DFT results

Si DB with three O nearest neighbours near the Si(001)/SiO2 interface (model #4), 3.3 Å into the a-SiO2 from interface 1; HSE06 (remark: one site in one model; its depth differs with its charge; this method missed its lab check); +1/0 trap level above the silicon valence band edge 0.83 eV
monoclinic HfO2 in P2_1/c, No. 14, complex formed by aluminum substituting for hafnium and aluminum substituting for hafnium, charge 0, atom: Al with 6 O at 1.83 to 2.20 Å, part of the defect; HSE06 ΔSCF on r²SCAN geometries (remark: such values missed their lab check, which had only other elements); Al 2p core-level shift with respect to Al_Hf in the -1 charge state -0.46 eV
thermal ALD of TiSi on Si-terminated TiSi(210) (axes b < c < a) from TiCl4, then SiH4, then H2, doses: 10 Pa for 2 s then 100 Pa for 10 s then 100 Pa for 10 s, with 5 s purges; a mean-field microkinetic model on optB88-vdW//rev-vdW-DF2 (worse than guessing on published processes) (remark: this model missed its lab check; some by-products' volatility is assumed; no growth of TiSi; that may be false, as this functional puts deposition too far uphill); net number of Si atoms deposited per unit area per cycle at 100 °C 0.00 atoms/nm²; net number of Ti atoms deposited per unit area per cycle at 100 °C 0.00 atoms/nm²; net number of Si atoms deposited per unit area per cycle at 200 °C 0.00 atoms/nm²; net number of Ti atoms deposited per unit area per cycle at 200 °C 0.00 atoms/nm²; net number of Si atoms deposited per unit area per cycle at 300 °C 0.00 atoms/nm²; net number of Ti atoms deposited per unit area per cycle at 300 °C 0.00 atoms/nm²
gas-phase ion-pair formation e⁻ + GeCl2(NEt2) → GeCl2⁻ + NEt2⁺ (rearranged) + e⁻; B2GP-PLYP-D3(BJ)//ωB97X-D3(BJ) (remark: not checked against measurements); reaction threshold energy from thermochemistry at 0 K 4.96 eV
Cu in Fm-3m, No. 225, cleavage fracture on a (111) plane decorated with Au_Cu substitutional defects, 4.52 Au atoms/nm² (1 per 4 primitive in-plane cells), charge-neutral supercell, cleavage plane between atomic layers 2.06 Å apart, Au in the crystal prior to cleavage; r2SCAN; q_Bader(Au) -0.58 e; closest Au-Cu contact 2.527 Å; expansion perpendicular to the sheet 0.19 Å
amorphous Si3N4 with 4.3×10¹⁴ cm⁻² NH2 and 4.3×10¹⁴ cm⁻² NH, reaction N-H* + Hf(NMe2)4 → N-Hf(NMe2)3* + HNMe2 (Hf(NMe2)4 = tetrakis(dimethylamido)hafnium) at a full inhibitor layer of benzotriazole (bound by benzotriazole + NH2* → C6H4N3* + NH3; 3.4 per nm²), surface cell area 1.16 nm²; HSE06-D3(BJ)//r²SCAN+rVV10 (remark: not checked against measurements; from a constrained structure, not a true saddle; its edge-sharing tetrahedra may be unusually reactive; one patch of a glass that a learned potential made; the slab has a lower form); apparent activation energy relative to the separated reactants 3.63 eV; activation energy from the adsorbed state 4.39 eV; change in transition-state energy on inhibition, inhibited minus uninhibited, most favourable site on each surface 4.56 eV
Br–Ir pair (neutral atoms, isolated), lowest electronic state found, head-on collision, vs. center-of-mass energy; scalar-relativistic r²SCAN (remark: not checked against measurements); distance of closest approach r0 at E = 300 eV 0.930 Å; distance of closest approach r0 at E = 1000 eV 0.689 Å; distance of closest approach r0 at E = 3000 eV 0.508 Å
a-InGaZnO (In:Ga:Zn = 1:1:4), O atom (neighbours Ga at 1.84 Å (which has 3 O), Zn at 1.96 Å (4 O), Zn at 1.97 Å (4 O), Zn at 2.16 Å (4 O); 2.79 Å from the defect) at an O vacancy (charge +1; the missing O was bonded to 2 Ga and 2 Zn; nearest metals Ga at 1.8 Å, Ga at 1.9 Å, Zn at 2.5 Å, Zn at 2.7 Å and Zn at 3.3 Å); LAK on r²SCAN geometries (remark: not checked against measurements; a learned potential made the glass; it may ionize in a larger cell; this form is never the stable one in HSE06); ¹⁷O isotropic hfcc -55.5 MHz; smallest-magnitude principal value of the ¹⁷O hyperfine tensor -45.6 MHz; intermediate-magnitude ¹⁷O A-tensor principal component -45.7 MHz; largest-magnitude principal component of the oxygen-17 hyperfine interaction -75.3 MHz
gaseous NbCl5(PMe3); PBE0-D3(BJ); min. d(Nb-Cl) (central atom–ligand) 2.288 Å; maximum centre–ligand Nb–Cl bond distance 2.342 Å; Nb-L bond length (L bound through P) 2.696 Å; IAO charge on the central Nb 1.22 e; QTAIM atomic charge q(Nb) at the central atom 2.42 e
cleavage reaction N2H4(a) → 2 NH2(a) on the NH-covered Ru(0001) facet (9.8 NH per square nanometre), supercell area of 1.02 nm²; r²SCAN+rVV10//rev-vdW-DF2 (remark: the same calculation in rev-vdW-DF2 missed its lab check on clean surfaces' barriers; the layer rearranges into a higher form than its reference, and a lower one may exist; the barrier may be too high, as the path starts above the reactants' lowest state); forward activation barrier from the adsorbed reactant 0.62 eV; activation energy of the reverse reaction from the separately adsorbed products 1.84 eV
fluorinated bixbyite In2O3(111), F areal density 3.4 × 10¹⁴ cm⁻², reaction In* + F* + H2(g) → InH* + HF(g) at a top In atom (originally bonded to 3 O and 3 F), 1.78 nm² supercell; RPBE//r²SCAN+rVV10 (remark: not checked against measurements; a state may be metastable); energy change on ligand uptake 1.26 eV
gaseous MoO2Cl2(OH2), name: aquadichlorodioxomolybdenum; ωB97X-D3(BJ); shortest Mo–O bond length (central atom to ligand) 1.653 Å; max. central atom-ligand distance d(Mo-O) 2.426 Å; centre-to-ligand Mo–Cl distance 2.295 Å; bond angle ∠(Cl–Mo–Cl) 128 °; smallest ∠(Cl–Mo–O) 76 °; widest Cl–Mo–O angle 111 °
gaseous FeCp(NH2), name: amido(cyclopentadienyl)iron; ωB97M-V//ωB97X-D3(BJ) (remark: not checked against measurements; spin-contaminated); vertical IP 7.66 eV
tetragonal (P42/nmc) HfO2 with Al on 6.25% of the cation sites and compensating vacancies on 1.56% of the O sites, clamped to the polar phase's (111) plane at -3% biaxial strain, in its own lowest orientation, one quasi-random Hf30Al2O63 cell; r²SCAN+rVV10 (remark: the tetragonal cell is distorted, and is tetragonal only on average); cell volume per cation 33.02 Å3; mean in-plane stress (tensile positive) -3.6 GPa
H2O* → OH* + H* on W(110); harmonic transition-state theory on rev-vdW-DF2 (remark: this method missed its lab check on barriers); log10(k1/s⁻¹), forward step, T = 200 °C 9.2; log10(k1/s⁻¹), forward step, T = 300 °C 9.7; log10(k1/s⁻¹), forward step, T = 400 °C 10.1; log10 of the site-normalized backward rate constant in s⁻¹ at unit coverages, 300 °C -1.6; log10 of the reactive sticking coefficient at 300 °C -0.1
BN in F-43m, No. 216, hydrogen substituting for nitrogen, q = +1, S = 1/2, n_def = 1 × 10²⁰ cm⁻³, no scattering by free electrons or holes; HSE06 (partly with r²SCAN force constants) + T-matrix and Boltzmann transport (remark: the same calculation in r2SCAN missed its lab check on dopants that give free carriers; the defect's scattering is probably a little low; leaves out scattering by the defect's spin or reorientation; from a small supercell, whose images affect the defect strongly); average phonon-defect scattering rate at 3 THz 1.1 ns⁻¹; average phonon-defect scattering rate at 4 THz 4.0 ns⁻¹; average phonon-defect scattering rate at 6 THz 33 ns⁻¹; average phonon-defect scattering rate at 8 THz 180 ns⁻¹; average phonon-defect scattering rate at 12 THz 270 ns⁻¹; average phonon-defect scattering rate at 16 THz 180 ns⁻¹
CH3F(ads) on TiSi2(021) (C49 structure, Si termination, a < c < b); detailed balance with unit sticking on rev-vdW-DF2 (remark: this method missed its lab check on binding energies); base-10 logarithm of the desorption rate constant in s⁻¹ at 200 °C 12.3; base-10 logarithm of the desorption rate constant in s⁻¹ at 300 °C 12.5; base-10 logarithm of the desorption rate constant in s⁻¹ at 400 °C 12.6
ordered Ge0.25Si0.75 in P-4m2, No. 115, nitrogen substituting for germanium, atomically ordered alloy; r²SCAN with HSE06 band edges (remark: this method missed its lab check on levels); zero-phonon line for electron capture in charge state +1 0.69 eV; structural relaxation energy after a defect of charge +1 captures an electron 0.45 eV; average phonon energy for electron capture in charge state +1 14 meV; lower-bound Huang-Rhys factor for capture of an electron by the defect with charge +1 32.8; classical barrier for nonradiative electron capture in the +1 charge state 0.03 eV
amorphous Al2O3 surface bearing 7.2 OH groups per nm², reaction Ru(tmm)(CO)3 → Ru(tmm)(CO)2* + CO (Ru(tmm)(CO)3 = tricarbonyl(trimethylenemethane)ruthenium) at a full inhibitor layer of ethanol (bound by EtOH + OH* → C2H5O* + H2O; 5.4 per nm²), less one molecule per cell,, surface cell area 1.11 nm²; rev-vdW-DF2//r²SCAN+rVV10 (remark: not checked against measurements; a product has no bond to the surface, and might desorb; one patch of a glass that a learned potential made; the slab has a lower form); reaction energy to the adsorbed products, relative to the separated reactants 2.02 eV; ΔEr for non-interacting reactants going to non-interacting products 2.03 eV
polar orthorhombic (Pca21) ZrO2 with Ge on 6.25% of the cation sites, (001) film at +1% biaxial strain, one quasi-random Zr30Ge2O64 cell, uniform polarization reversal with the polar and spacer layers swapping roles; HSE06 on r²SCAN+rVV10 geometries; calculated E_gap (at the transition state) 5.71 eV
third intermediate in the aqueous cleavage of the Si-Si bond of SiHF-Si on an edge of a ten-atom cage cut from silicon and capped with H, as on a (100) face (a cluster model of silicon) by F⁻, 3 further explicit waters, etchant at 1 mol/L, associative path; at this point: with the bond broken and a new group on the center; ωB97M-V/SMD//B3LYP-D4; IAO partial charge of the central Si 1.32 e; intrinsic atomic orbital (IAO) charge of the departing silicon -0.39 e; Wiberg bond index (WBI) for the new Si-O bond 0.40
amorphous SiO2 surface bearing 4.1 OH groups per nm², MoO2Cl2 adsorbed on a full inhibitor layer of HCOOH (bound by HCOOH + OH* → CHO2* + H2O; 4.1 per nm²), less one molecule per cell,, surface cell area 1.45 nm²; HSE06-D3(BJ)//r²SCAN+rVV10 (remark: not checked against measurements; one patch of a glass that a learned potential made; the slab has a lower form); energy change on adsorption of the intact molecule (negative if bound) -1.12 eV
gaseous Al(C2H5)Cl2, 10 Pa in 100 Pa of N2; unimolecular rate theory on PBE0-D3(BJ) (remark: the same calculation in ωB97M-V missed its lab check on main-group rates); log₁₀ of the overall single-step unimolecular decomposition rate (s⁻¹) at 100 °C -8.8; log₁₀ of the overall single-step unimolecular decomposition rate (s⁻¹) at 200 °C -4.3; log₁₀ of the overall single-step unimolecular decomposition rate (s⁻¹) at 300 °C -1.3; log₁₀ of the overall single-step unimolecular decomposition rate (s⁻¹) at 400 °C 0.8; T_dec (total one-step unimolecular decomposition rate = 0.01 s⁻¹) 275 °C
low-density a-InGaZnO4 (ρ = 5.53 g/cm³), Zn atom (neighbours O at 1.84, 1.93 and 1.95 Å; nearest metal In at 3.05 Å; 2.24 Å from the defect) at an O vacancy (charge +2; the missing O was bonded to 2 In, 1 Ga and 1 Zn; nearest metals Zn at 2.2 Å, In at 2.5 Å, In at 2.6 Å, Ga at 3.0 Å and Ga at 3.3 Å); LAK on r²SCAN geometries (remark: such values missed their lab check; a learned potential made the glass; includes a lasting rearrangement of the glass); ⁶⁷Zn NQCC (C_Q) 48.5 MHz; electric field gradient asymmetry parameter 0.57
pristine (010) facet of Pnma NiSi (smallest lattice constant b), intact adsorbed PH3, adsorbed at a surface density of 0.89 × 10¹⁴ per cm²; r²SCAN on r²SCAN+rVV10 geometries (remark: the thin slab distorts; the surface is metastable, as it has a lower form; at best metastable, as a reacted form is lower); work function Φ of the adsorbate/substrate system 4.22 eV
the aqueous cleavage of the Si-O bond of Si(OH)3-OHf(OH)3 (a cluster model of a silicate of Hf) by HF with H3O⁺, 3 further explicit waters, etchant at 1 mol/L, its parts already together, an alternative to the lowest path found, associative path; ωB97M-V/SMD//B3LYP-D4 (remark: this method missed its lab check; the metal has fewer neighbors than in many solids, so may react far more easily than its film; the metal may hold too few waters; forms with a further bridge, which can be much lower, were left out); Gibbs free energy barrier at 25 °C (largest rise from the reactants or any preceding minimum) 67.5 kJ/mol
Pd2Si in P-62m, randomly placed Pd vacancies, 5.8 per 100 lattice sites, or 9% of the Pd sites; PBEsol (remark: a cell changed shape, which a film might not allow); volumetric mass density 9.11 g/cm³; (V − V_perfect)/V_perfect at equal number of lattice sites (uncertainty ≥ 0.5 pp) -2.7 %
ZrO2, tetragonal, S.G. P42/nmc, 12.5% of cation sites occupied by Ce, stress-free, Zr28Ce4O64 SQS supercell, one configuration; r²SCAN+rVV10; effective coordination number of cerium 7.5; average bond length of Ce 2.295 Å; effective coordination number of zirconium 6.7; average bond length of Zr 2.162 Å; effective coordination number of oxygen 3.4; average bond length of O 2.177 Å
CH3OH adsorbed on Co/Si-terminated CoSi(100); rev-vdW-DF2; closest O(ads)–Co(surf) contact 2.07 Å; longest C-H bond length in the adsorbate 1.10 Å; r(C–O) within the adsorbate 1.45 Å; r(O–H) within the adsorbate 0.98 Å
clean (110) surface of tungsten in comparison with amorphous SiO2 bearing 4.1 OH per square nanometer, initial uptake of tetrakis(ethylmethylamido)hafnium after the inhibitor 3-hexyne (100 Pa; a full layer wherever it stays), under 10 Pa of precursor; transition-state theory on rev-vdW-DF2//r²SCAN+rVV10 (no better than guessing on published processes) (remark: this method missed its lab check on sticking probabilities; first steps on ideal surfaces, not a film's selectivity; one patch of a glass that a learned potential made; the slab has a lower form; this approach missed its lab check on selectivity; uptake on SiO2 may be too high; uptake on W(110) is rough); orders of magnitude by which uptake on W(110) is faster than on SiO2 at 150 °C -27.2; orders of magnitude by which uptake on W(110) is faster than on SiO2 at 250 °C -24.1; orders of magnitude by which uptake on W(110) is faster than on SiO2 at 350 °C -22.0
diamond cubic Si in Fd-3m, Cu on Si's site, charge +1, spin 1, about C3v symmetry, nucleus: Si with 4 Si at 2.35 to 2.36 Å, 5.94 Å from the atom with the most spin, mean of 6 alike; r²SCAN on HSE06 geometries (remark: the ground state is unsure; the isotropic part lacks core polarization); ²⁹Si Fermi contact term -7.90 MHz; anisotropic HF interaction constant b for ²⁹Si (defined by A∥ = a + 2b) -2.22 MHz
initially clean Al(100) after adsorption of 6.3 H atoms per nm², reaction 1/2 H2(g) → H(surface), 1.27 nm² supercell; RPBE//r²SCAN+rVV10 (remark: r2SCAN+rVV10 missed its lab check); avg. reaction energy, zero to current coverage 0.15 eV; mean energy of reaction for raising the coverage from 3.1 per nm² to this value 0.15 eV